Compound; Symmetry; System; Functional; Remark; Result
MgO; Fm-3m; Tc on Mg's site, in its lowest form at each charge; HSE06; "the supercell may bias an open shell's anisotropy; not checked against measurements"; "lower bound over defect orientations of the formation energy change per unit tensile biaxial strain in the (001) plane, defect charge 0 -50 meV/%; maximum dE_f/dε over defect orientations for biaxial tensile strain in the (001) plane, charge state 0 -20 meV/%; rate of change of the formation energy with uniaxial-stress tensile strain along [110], q = 0, lowest value over orientations -24 meV/%; dE_f/dε for uniaxial stress ∥ [110] (ε > 0 in tension, q = 0, max. over orientations) -10 meV/%"
CoCl2(10-14); -; reaction Co* + 2 Cl* + DME(g) → Co vacancy + CoCl2(DME)(g) (DME = 1,2-dimethoxyethane) at a top Co atom (originally bonded to 5 Cl), 1.49 nm² cell; ωB97M-V//r²SCAN+rVV10; not checked against measurements; overall energy of reaction per atom etched 1.60 eV
gaseous NiH(acac); -; acac: acetylacetonate; ωB97X-D3(BJ); -; μ_tot 3.61 D
amorphous InGaZnO4 of low density (4.75 g/cm³); -; "O atom (bonded to 1 In and 2 Ga; 3.64 Å from the defect) at interstitial H (charge -1; as H on metal; nearest metals In at 1.9 Å, Zn at 1.9 Å, In at 2.3 Å, Ga at 3.1 Å and In at 3.3 Å)"; r2SCAN; "not checked against measurements; a learned potential made the glass; usually not the lowest form at this charge; includes a lasting rearrangement of the glass; without the cell's charged background, about 0.2 eV higher per unit of positive charge; with the core hole its sign may differ"; "initial-state contribution to the O 1s binding energy shift from the average over O atoms in the defect-free film -0.22 eV; ΔE_B(O 1s, initial state) with respect to the same site in the defect-free cell 0.03 eV"
cubic AlRu; #221; Al-rich by 0.2 at.%; RPBE + transition-state theory with r²SCAN vibrations; "the same calculation in r2SCAN missed its lab check on diffusion in compounds; uses lower magnetic states in which it wasn't relaxed; a lower path may exist"; "-d ln D/d(1/k_BT) at 300 °C, D being the net-transport (not tracer) diffusivity of Al 2.93 eV; log₁₀ of the Al diffusivity for net mass transport (not the tracer diffusivity) in cm²/s at 100 °C -44.7; log₁₀ of the Al diffusivity for net mass transport (not the tracer diffusivity) in cm²/s at 300 °C -30.9; log₁₀ of the Al diffusivity for net mass transport (not the tracer diffusivity) in cm²/s at 400 °C -27.1"
SiHBr2 + Cl⁻ channel of DEA to gaseous SiHClBr2; -; -; B2GP-PLYP-D3(BJ)//ωB97X-D3(BJ); not checked against measurements; 0 K thermochemical threshold energy 1.03 eV
Σ33 (441)[1-10] symmetric tilt grain boundary in CsCl-type NiAl; -; -; r²SCAN + Landauer transport; this method missed its lab check on pure metals' clean boundaries; "specific resistance 0.540 fΩ m²; average reflection probability R 36.0 %; area-normalised Landauer conductance, G/A 0.6670 ×10¹⁵ S/m²"
TaC/o-Hf0.5Zr0.5O2/TaC stack in short circuit ((001)-oriented Pca2_1 film, C-terminated (111) electrodes); -; 8 cation planes thick, ordered alloy, rock-salt TaC strained to fit the film, single domain, polarization counted from cubic fluorite; r²SCAN+rVV10; "not checked against measurements; an electrode reconstructed; an interface reacted"; "polarization along the film normal for the mid-film structure at zero electric field, with respect to cubic fluorite 60.4 μC/cm2; D at the film center 60.9 μC/cm2; out-of-plane strain ε_zz in the middle of the film (vs. bulk at the same in-plane lattice constants) -0.6 %"